Computed values

a learned potential, quasi-harmonic to first order, on a structure that the potential relaxed and DFT didn't predicts that La₂Yb₂Sb₃ [I2₁3] has a thermal expansion coefficient along the c axis at 300 K from a machine-learned potential of 13.8 10⁻⁶/K.